DFT results

We ran HSE06 ΔSCF on r²SCAN+rVV10 geometries on a surface Hf atom (bonded to 6 O; 1.7 Å below the adsorbate-free surface's top heavy atom) beside reacted Sn(NMe2)4 (turned into C8H25N4Sn (with H from the slab, on Hf and N)) on aminated m-HfO2(001) with 3.8 bridging NH2/nm² and 3.8 bridging OH/nm² (coverage 0.95 per nm²) (remark: its lab check passed, but had no case like this; the surface is metastable, as it has a lower form; other products may be lower; less sure for a transition metal in a compound) and found that its Hf 4f7/2 core-level shift with respect to the substrate line is -0.42 eV.